Calculated properties

PBE0-D3(BJ) run on gaseous HfCpEt3 finished: μ = 0.82 D, E(HOMO) = -6.57 eV, theoretical energy difference between the LUMO and the HOMO = 5.95 eV, vibrational zero-point energy = 719.0 kJ mol⁻¹, S⦵(298 K) = 558 J/(mol K), strongest infrared absorption peak, harmonic wavenumber = 823 cm⁻¹
PBE0-D3(BJ) run on gaseous Sr(acnac)2, acnac: 4-methylamino-3-penten-2-onato finished: μ = 1.61 D, E(HOMO) = -5.54 eV, theoretical energy difference between the LUMO and the HOMO = 4.82 eV, vibrational zero-point energy = 797.8 kJ mol⁻¹, S⦵(298 K) = 647 J/(mol K), strongest infrared absorption peak, harmonic wavenumber = 1565 cm⁻¹
ωB97M-V without VV10//ωB97X-D3(BJ) run on gaseous SiHClBr, name: bromochlorosilyl radical finished: molecular dipole moment = 1.01 D
ωB97M-V without VV10//ωB97X-D3(BJ) run on gaseous Ta(NtBu)F2, name: (tert-butylimido)difluorotantalum finished: molecular dipole moment = 0.84 D
scalar-relativistic r²SCAN run on isolated system of one neutral strontium atom and one neutral niobium atom, lowest electronic state found, positive when Nb carries the partial positive charge finished: dipole moment with the atoms 0.7 Å apart = -1.05 D, dipole moment with the atoms 0.8 Å apart = -0.26 D, dipole moment with the atoms 0.9 Å apart = -0.27 D, dipole moment with the atoms 1 Å apart = -0.51 D, dipole moment with the atoms 1.1 Å apart = -0.36 D, dipole moment with the atoms 1.2 Å apart = 0.03 D
scalar-relativistic r²SCAN run on isolated system of one neutral strontium atom and one neutral rhodium atom, lowest electronic state found, positive when Rh carries the partial positive charge finished: dipole moment with the atoms 1.3 Å apart = -4.17 D, dipole moment with the atoms 1.4 Å apart = -4.58 D, dipole moment with the atoms 1.5 Å apart = -4.78 D, dipole moment with the atoms 1.6 Å apart = -4.73 D, dipole moment with the atoms 1.8 Å apart = -4.23 D, dipole moment with the atoms 2 Å apart = -3.77 D
rev-vdW-DF2 run on gaseous Zn(C9H12N2)(acac)2 (C9H12N2 has SMILES c1cc(N2CCCC2)ccn1), from the crystal with space group Fdd2, 2 formula units per primitive cell finished: molecular dipole moment = 8.35 D, mean distance between bonded zinc and oxygen atoms = 2.047 Å, mean distance between bonded zinc and nitrogen atoms = 2.057 Å
PBE0-D3(BJ) run on gaseous N2O finished: permanent dipole moment = 0.03 D, HOMO energy (E_HOMO) = -9.84 eV, theoretical ε_LUMO − ε_HOMO = 9.53 eV, E_ZPE = 30.2 kJ mol⁻¹, standard absolute entropy, 298 K = 219 J/(mol K)
PBE0-D3(BJ) run on gaseous YPhCl2 finished: μ = 3.83 D, E(HOMO) = -7.51 eV, theoretical energy difference between the LUMO and the HOMO = 5.30 eV, vibrational zero-point energy = 239.1 kJ mol⁻¹, S⦵(298 K) = 434 J/(mol K), strongest infrared absorption peak, harmonic wavenumber = 372 cm⁻¹
scalar-relativistic r²SCAN run on isolated system of one neutral antimony atom and one neutral mercury atom, lowest electronic state found, positive when Hg carries the partial positive charge finished: dipole moment with the atoms 2.6 Å apart = -0.20 D, dipole moment with the atoms 2.8 Å apart = -0.08 D, dipole moment with the atoms 3 Å apart = -0.01 D
PBE0-D3(BJ) run on gaseous Ta(SiMe3)F4 finished: μ = 2.08 D, E(HOMO) = -7.52 eV, theoretical energy difference between the LUMO and the HOMO = 5.46 eV, vibrational zero-point energy = 315.5 kJ mol⁻¹, S⦵(298 K) = 509 J/(mol K), strongest infrared absorption peak, harmonic wavenumber = 864 cm⁻¹
scalar-relativistic r²SCAN run on isolated system of one neutral gallium atom and one neutral mercury atom, lowest electronic state found, positive when Hg carries the partial positive charge finished: dipole moment with the atoms 0.35 Å apart = 0.29 D, dipole moment with the atoms 0.4 Å apart = -2.37 D, dipole moment with the atoms 0.45 Å apart = -4.05 D, dipole moment with the atoms 0.5 Å apart = -4.71 D, dipole moment with the atoms 0.6 Å apart = -3.43 D, dipole moment with the atoms 0.7 Å apart = -2.58 D
scalar-relativistic r²SCAN run on isolated system of one neutral gallium atom and one neutral rhodium atom, lowest electronic state found, positive when Rh carries the partial positive charge finished: dipole moment with the atoms 0.7 Å apart = -1.05 D, dipole moment with the atoms 0.8 Å apart = -1.17 D, dipole moment with the atoms 0.9 Å apart = -1.41 D, dipole moment with the atoms 1 Å apart = -1.39 D, dipole moment with the atoms 1.1 Å apart = -0.62 D, dipole moment with the atoms 1.2 Å apart = 0.69 D
PBE0-D3(BJ) run on gaseous TeMe(NEt2) finished: μ = 1.49 D, E(HOMO) = -5.78 eV, theoretical energy difference between the LUMO and the HOMO = 5.13 eV, vibrational zero-point energy = 459.0 kJ mol⁻¹, S⦵(298 K) = 426 J/(mol K), strongest infrared absorption peak, harmonic wavenumber = 2954 cm⁻¹
PBE0-D3(BJ) run on gaseous HfCp2(NH2)2 finished: μ = 0.31 D, E(HOMO) = -5.69 eV, theoretical energy difference between the LUMO and the HOMO = 5.46 eV, vibrational zero-point energy = 576.5 kJ mol⁻¹, S⦵(298 K) = 480 J/(mol K), strongest infrared absorption peak, harmonic wavenumber = 816 cm⁻¹
scalar-relativistic r²SCAN run on isolated system of one neutral chlorine atom and one neutral nickel atom, lowest electronic state found, positive when Ni carries the partial positive charge finished: dipole moment with the atoms 0.2 Å apart = 0.92 D, dipole moment with the atoms 0.25 Å apart = 0.63 D, dipole moment with the atoms 0.3 Å apart = -4.14 D, dipole moment with the atoms 0.35 Å apart = -3.07 D, dipole moment with the atoms 0.4 Å apart = -2.97 D, dipole moment with the atoms 0.45 Å apart = -2.83 D